First-principles data

- conversion of the SiIOC(CH3)(CHC(CH3)(O)) adsorbate to acetylacetonate and SiI adspecies at the Si-terminated (011) face of IrSi (Miller indices for a unit cell with b < a < c), acac: acetylacetonate: rev-vdW-DF2 (remark: not checked against measurements; an adsorbate has partly split) surface reaction energy ΔE, each adsorbate in its own cell 0.73 eV
- m-ZrO2(-111) hydroxylated with 4.5 bridging OH nm⁻², reaction [C4H10O3P]H* + HfCl4 → [C4H10O3P]HfCl3* + HCl at a full inhibitor layer of butylphosphonic acid (bound by BuPO3H2 + OH* → PC4H10O3* + H2O; 4.5 per nm²), 1.33 nm² supercell: rev-vdW-DF2//r2SCAN+rVV10 (remark: not checked against measurements; a chelated product may be lower; the reference layer relaxed to a lower form) energy of the separated products relative to the separated reactants 0.57 eV
- dissociation of adsorbed MoOCl4 into adsorbed MoOCl3 and Cl on Mo(321): RPBE//rev-vdW-DF2 (remark: this method puts whole depositions too far uphill) surface reaction energy ΔE, each adsorbate in its own cell -1.75 eV
- the reaction Al(N(CH3)2)2Cl* → Al(N(CH3)2)Cl* + N(CH3)2* on Al/Rh-terminated RhAl(110): RPBE//rev-vdW-DF2 (remark: this method puts whole depositions too far uphill) surface reaction energy ΔE, each adsorbate in its own cell 0.14 eV
- surface reaction MoOCl4* + SiH3* ⟶ MoOCl3* + SiH3Cl* on the Si-terminated tetragonal MoSi2(112) slab: RPBE//rev-vdW-DF2 (remark: this method puts whole depositions too far uphill; the surface itself rearranges) surface reaction energy ΔE, each adsorbate in its own cell 0.13 eV
- amorphous Ta2O5 with 4.7×10¹⁴ OH/cm², reaction MoO2Br2 → MoO2Br* + Br*, 1.27 nm² supercell: ωB97M-V//r2SCAN+rVV10 (remark: not checked against measurements; one patch of a glass that a learned potential made; other bonds change too; the slab has a lower form) annealed-surface reaction energy, separated reactants to adsorbed products -2.03 eV
- dissociation of adsorbed CHCHC into adsorbed CHC and adsorbed CH on the Ru/Si-terminated (110) surface of CsCl-type RuSi: rev-vdW-DF2 (remark: not checked against measurements) surface reaction energy ΔE, each adsorbate in its own cell 0.96 eV
- surface decomposition of CH3Br* to CH3* + Br* on the Al termination of Al3Ti(110): RPBE//rev-vdW-DF2 (remark: not checked against measurements) surface reaction energy ΔE, each adsorbate in its own cell -1.34 eV
- loss of one CH3CH(CH2)CH3 ligand from Al(CH3CH(CH2)CH3)2(Me-amd)* to give Al(CH3CH(CH2)CH3)(Me-amd)* + CH3CH(CH2)CH3* on Al3Sc(111) (Al/Sc-terminated), Me-amd: N,N'-dimethylacetamidinate: optB88-vdW//rev-vdW-DF2 (remark: this method puts whole depositions too far uphill) surface reaction energy ΔE, each adsorbate in its own cell -0.25 eV
- a-SiO2 surface, OH coverage 4.1 nm⁻², reaction O-H* + (O)2AlMe* → (O)3Al* + CH4 (later ligand exchange; following O-H* + AlMe3 → O-AlMe2* + CH4 and then O-H* + O-AlMe2* → (O)2AlMe* + CH4; the grafted Al is bonded to two O and one OH of the surface), 1.45 nm² surface cell: rev-vdW-DF2//r2SCAN+rVV10 (remark: not checked against measurements; one patch of a glass that a learned potential made) net reaction energy to the desorbed, separated products 0.04 eV
- fluorinated m-HfO2(-111) with 18.3 F/nm², ligand transfer F* + AlCl(CH3)2 → CH3* + AlFCl(CH3), which hands CH3 to a top Hf atom (originally bonded to 5 F and 3 O; already with 1 CH3 in place of as many F), 1.31 nm² surface cell: r2SCAN+rVV10 (remark: not checked against measurements; a surface atom is also pulled from its site; the starting surface has a lower form; the surface is metastable, as it has a lower form) reaction energy from the separated reactants to the adsorbed products, before desorption -1.03 eV
- bare Cu(111), reaction C4H9S* → C4H9* + S* at a full inhibitor layer of butanethiol (bound by BuSH → C4H9S* + ½ H2; 6.1 per nm²), 1.48 nm² cell: rev-vdW-DF2//r2SCAN+rVV10 (remark: r2SCAN+rVV10 missed its lab check on layers' densities and losses; the products may lie far above their lowest places) ΔE_rxn to the adsorbed products 1.29 eV
- Ru(0001) with a terrace Cl coverage of 4.0 nm⁻², etch step *RuO2 + *Cl → RuO2Cl(g) (the Ru is an adatom, and takes Cl from the terrace), 1.01 nm² surface cell: RPBE//r2SCAN+rVV10 (remark: not checked against measurements) surface reaction energy before product desorption 0.26 eV, ΔE_reaction (product adsorbed, most stable form found) 0.19 eV
- the reaction SiClN(C(CH3)(NCH3))(CH3)* → Me-amd* + SiCl* on Si-terminated CoSi2(111), Me-amd: N,N'-dimethylacetamidinate: RPBE//rev-vdW-DF2 (remark: not checked against measurements) surface reaction energy ΔE, each adsorbate in its own cell 0.01 eV
- the reaction NH3* + Cl* → NH2* + HCl* on Si-terminated TiSi(210) (axes b < c < a): r2SCAN+rVV10//rev-vdW-DF2 (remark: not checked against measurements) surface reaction energy ΔE, each adsorbate in its own cell 1.53 eV
- W(110) with a terrace O coverage of 0.9 nm⁻², etch step *WO + *O → WO2(g) (the W is an adatom, and takes O from the terrace), 1.13 nm² surface cell: r2SCAN+rVV10 (remark: not checked against measurements) energy change of reaction through to fully separated products 6.44 eV, surface reaction energy before product desorption -0.04 eV, desorption energy (E_des) of the gas-phase product 6.48 eV, ΔE_reaction (product adsorbed, most stable form found) -0.44 eV, negative of the adsorption energy of the gaseous product in its most stable adsorbed form found 6.88 eV